compound & symmetry & case & functional & remark & result & measured \\
\hline
InAlSe3 & R32 & - & PBEsol & - & bulk modulus K 72 GPa & - \\
NiCo$_5$ & P2/m & keeping the NiCu$_5$ lattice & PBEsol & - & D(E) averaged from about 0.2 eV below to about 0.2 eV above E$_F$ 1.173 states/eV per atom; degree of spin polarisation around E$_F$ -73.80 %; largest on-site spin moment 1.747 μB & - \\
BBr3 & P63/m & at 4 GPa & rVV10 & without LO-TO splitting & highest phonon wavenumber at q = 0 (without LO–TO splitting) 765 cm⁻¹ & - \\
Ga$_3$Al$_2$BP$_6$ & P3m1 & - & PET-OMat-S (machine-learned potential) & without LO-TO splitting & highest phonon wavenumber at q = 0 (without LO–TO splitting) 711 cm⁻¹ & - \\
Cd$_4$HgTe$_5$ & I-4 & - & PBEsol & without LO-TO splitting & highest phonon wavenumber at q = 0 (without LO–TO splitting) 153 cm⁻¹ & - \\
CsAgAsCl6 & C2 & - & r²SCAN & doubtful: the average over energy may be far from the value at the Fermi level itself, and can even change the other way & D(E) averaged from about 0.2 eV below to about 0.2 eV above E$_F$ 0.580 states/eV per atom & - \\
Rb$_4$I$_3$BrF$_4$ & Amm2 & - & HSE06 & - & highest Gamma-point phonon wavenumber of the calculated cell 261.3 cm⁻¹; ΔE$_{mix}$ vs. I4/mmm RbBrF and I4/mmm RbIF -8.063 meV per atom & - \\
chalcopyrite CdSiSb$_2$ & - & - & r²SCAN & - & V/N 30.3 Å³/atom & - \\
Ir$_2$CuAl & P4/mmm & - & AM05 & - & V/N 13.0 Å³/atom & - \\
TaV$_2$Mn & Immm & - & r2SCAN+rVV10 & - & V/N 13.6 Å³/atom & - \\
chalcopyrite-type ZnSiP$_2$ & - & (001) in-plane biaxial strain of +1.5%, no out-of-plane cell relaxation & DD-RSH-CAM & - & computed lowest direct bandgap 1.921 eV & unstrained ZnSiP2 (chalcopyrite, I-42d): smallest direct gap 2.96 eV (298 K, at Gamma) \\
Ba$_2$SrCaS$_4$ & P2/m & - & AM05 & - & computed lowest direct bandgap 2.101 eV & - \\
Zn4SSe3 & P3m1 & at 6 GPa & PBEsol & - & V/N 20.0 Å³/atom & - \\
WInO$_4$ & Cmmm & - & PET-MAD-S 1.6 (machine-learned potential) & - & G$_{Hill}$ 86.71 GPa; aggregate Young's modulus Y (VRH) 231.1 GPa; Voigt-Reuss-Hill Poisson ratio ν$_{VRH}$ 0.333; v$_L$ (polycrystal) 6.408 km/s; v$_t$ (polycrystal) 3.208 km/s; elastic Debye temperature θ$_D$ 469.1 K & - \\
NaAgLiSb & P6$_3$mc & - & PET-OMat-S (machine-learned potential) & - & bulk modulus K 34 GPa & - \\
RuCuAl$_2$ & Cmmm & - & MACE-MPA-0 (machine-learned potential) & - & lowest Γ-point phonon frequency excluding acoustic modes (imaginary reported as negative) 126.1 cm⁻¹ & - \\
SrAlGaPo$_4$ & I222 & - & PBEsol & - & lowest Γ-point phonon frequency excluding acoustic modes (imaginary reported as negative) 24.65 cm⁻¹ & - \\
Zr$_2$MoS$_6$ & C2/m & - & rVV10 & - & lowest Γ-point phonon frequency excluding acoustic modes (imaginary reported as negative) 62.03 cm⁻¹ & - \\
Ag$_2$Mg$_2$In$_2$TeSe$_5$ & P1 & - & PBEsol & without LO-TO splitting & highest phonon wavenumber at q = 0 (without LO–TO splitting) 291 cm⁻¹ & - \\
SnBr2 & C2/m & -0.75% uniaxial strain along [100] & LDA & - & lowest Γ-point phonon frequency excluding acoustic modes (imaginary reported as negative) 30.32 cm⁻¹ & - \\
BeZn$_4$S$_3$Te$_2$ & R3m & +1% (10-10) biaxial strain & HSE06 & without LO-TO splitting & highest phonon wavenumber at q = 0 (without LO–TO splitting) 511 cm⁻¹ & - \\
Na$_2$InScSeS$_3$ & Pm & - & PBEsol & without LO-TO splitting & highest phonon wavenumber at q = 0 (without LO–TO splitting) 305 cm⁻¹ & - \\
CaYAuTe$_3$ & Cmcm & - & PET-MAD-S 1.6 (machine-learned potential) & - & V/N 29.2 Å³/atom & - \\
ZrPtS$_2$Se$_2$ & C2/m & - & GW (G₀W₀@HSE06) & - & computed lowest direct bandgap 1.396 eV & - \\